Simulation summary

- SnTl₄S₄ (space group P2₁/c): r²SCAN+rVV10 elastic stiffness constant C46 0.4 GPa
- AlY₂SiC (space group P2₁/m): DFT-r2SCAN elastic stiffness constant C44 58.0 GPa, elastic stiffness constant C55 49.0 GPa, elastic stiffness constant C66 69.7 GPa, elastic stiffness constant C15 10.3 GPa, elastic stiffness constant C25 2.4 GPa, elastic stiffness constant C35 11.9 GPa
- Co₂BaN₂ (space group I4/mcm): DFT-r2SCAN elastic stiffness constant C11 172 GPa, elastic stiffness constant C12 161 GPa, elastic stiffness constant C13 36.4 GPa, elastic stiffness constant C33 94.2 GPa, elastic stiffness constant C44 17.0 GPa, elastic stiffness constant C66 127 GPa
- FeRb₃S₃ (space group P2₁/c): r²SCAN+rVV10 elastic stiffness constant C44 9.2 GPa, elastic stiffness constant C55 11.1 GPa, elastic stiffness constant C66 9.0 GPa, elastic stiffness constant C15 6.6 GPa, elastic stiffness constant C25 0.1 GPa, elastic stiffness constant C35 3.3 GPa